Computed values

CaFe2O4-type In2SrO4 by HSE06 with spin-orbit coupling where it matters, averaged at 300 K, over all directions -> average hole effective mass (HSE06) 3.36 m0
FeAsTe (P21/c) by strained cells' levels (r2SCAN, without spin-orbit coupling) -> deformation potential Ξ of the conduction band 2.0 eV
Ga9Mg2Pr3 (Immm, no. 71) by Meep, on r2SCAN -> extinction ratio of the wire-grid polariser at a wavelength of 248 nm 23.1 dB, TM transmittance of the wire-grid polarizer at 248 nm 54 %
Ga9Rh3Y2 (Cmcm, no. 63) by DFT-r2SCAN -> crystallographic density D_x 8.03 g/cm^3, decomposition energy (negative if stable) -54 meV per atom, E_coh per atom 4.35 eV per atom, density of states at the Fermi energy 0.27 per eV per atom
wurtzite-derived Mg2PN3 by strained cells' levels (r2SCAN, without spin-orbit coupling) -> DP constant for holes 2.7 eV
Ti3HfPb4O12 (I4mm, no. 107) by DFT-HSE06 -> calculated E_g^SOC 3.25 eV, crystallographic density D_x 8.19 g/cm^3, decomposition energy (negative if stable) 23 meV per atom
ZrO2 (P4_2/nmc, no. 137) by DFT-HSE06 -> calculated band gap 5.7 eV [experiment: band gap 5.8 eV (tetragonal)]
CaCu2O4 (I41/a) by strained cells' stresses (r2SCAN) -> AMSET input longitudinal modulus 212 GPa
Suzuki phase MgLi6Br8 by Boltzmann equation in the hybrid HSE06 -> HSE06-BTE average phonon linewidth normalized by frequency at 300 K 35.27 %
Ni4Fe5 (I4/mmm, no. 139) by DFT-r2SCAN -> crystallographic density D_x 8.37 g/cm^3, decomposition energy (negative if stable) 43 meV per atom, E_coh per atom 4.71 eV per atom, density of states at the Fermi energy 0.43 per eV per atom
AlDyO3 perovskite by the Bethe-Salpeter equation for an X-ray absorption spectrum (on r2SCAN's bands) (remark: at one of O's 2 sites) -> σ_abs at the first O K-edge XAS peak (BSE) 1.58 Mb
SnAu2Ag3 (Fddd, no. 70), (012)-oriented surface by DFT-PBEsol -> surface formation energy 0.9 J/m²
Y3As2Te (I4/mmm) by the bands' velocities (r2SCAN, with PBEsol's spin-orbit correction) -> r²SCAN intraband plasma frequency with spin-orbit coupling correction, if any 4.11 eV
SnAg2TeS2 (Imm2, no. 44), (121)-oriented surface by DFT-r2SCAN (remark: may be polar) -> surface formation energy 0.3 J/m²
In2HgCu2S5 (Cm, no. 8) by DFT-HSE06 -> calculated minimum direct band gap 0.75 eV, calculated E_g^SOC 0.74 eV
Sc2TeO6 (P42/mnm) by DFT-r2SCAN -> crystallographic density D_x 4.90 g/cm^3, decomposition energy (negative if stable) 11 meV per atom, E_coh per atom 5.73 eV per atom
A15 SnNb3 (Pm-3n, no. 223) by DFT-PBEsol -> magnetic moment per atom 0.0 Bohr magnetons per atom
IrNb (Pmma, no. 51) by r2SCAN, intrinsic part, bands filled at 300 K -> unconventional spin Hall conductivity (r²SCAN, spin polarisation along the spin flow) 189 ħ/e S/cm, spin Hall conductivity σ_SH from the r2SCAN meta-GGA 208 ħ/e S/cm
Heusler GaTiFe2 by r2SCAN+DMFT at 600 K with a fixed double counting, paramagnetic, with an assumed rate for phonons (remark: with mostly assumed scattering) -> DMFT-calculated specific electrical resistance at 600 K 91 μΩ-cm
InCa3N3 (P6_3/m, no. 176) by DFT-r2SCAN -> magnetic moment per atom 0.0 Bohr magnetons per atom
TiSe2O6 (P2_1/c, no. 14) by DFT-HSE06 -> calculated band gap 4.0 eV
AlS (P6_3/mmc, no. 194) by Boltzmann equation in r2SCAN+rVV10 -> fractional contribution of intermode tunnelling to κ_ph at T = 300 K from the phonon Boltzmann equation in r2SCAN 0.00 %, r2SCAN+rVV10 anisotropy ratio (max/min) of the lattice thermal conductivity at 300 K 19.0, worst-direction phonon thermal conductivity k_ph at 300 K (Boltzmann transport, r2SCAN) 3.05 W m⁻¹ K⁻¹, mean relative phonon linewidth at 300 K (dispersion-corrected r2SCAN) 0.6 %, r2SCAN BTE lattice thermal conductivity at 300 K, averaged over x, y and z 39.62 W m⁻¹ K⁻¹
L12 Fe3Ge by r2SCAN+rVV10, for the best-conducting or the mean polarisation (remark: above a zero of ε1 at 1.62 eV that is too damped to count) -> lowest plasmon energy (best-conducting or mean polarization) 18.67 eV
Hf5Ge3 (P6_3/mcm, no. 193) by r2SCAN+rVV10 -> intermediate principal plasma energy normalized to the largest 0.66, α_sol (flat surface) 48 %, visible light transmittance of a film 10 nm thick 20 %, plasmonic quality factor −ε_1/ε_2 at 633 nm 0.00, optical reflectivity at a wavelength of 633 nm 48 %, ΔR between polarizations at 633 nm 3 points